Task: estimate the PET-OMat-S (machine-learned potential) result for ScZn2GaAl (space group #44).
Answer: enthalpy of formation -0.3 eV per atom

Q: What does PET-OMat-S (machine-learned potential) give for Ta2Nb2CN (space group P3m1)?
A: The enthalpy of formation is -0.7 eV per atom.